Crystal, Space group, Theory, Calculated band gap Eg [eV]
ZnAl4As4S, "R3m, No. 160", vdW-DF, 1.66
Zr2PdLi3Al2, "P3m1, No. 156", HSEsol, 0.00